{"formula": "wurtzite AlP (10-10) surface", "case": "10.1 Å slab", "xc": "GGA-PBEsol", "E_surf [J m-2]": 0.90}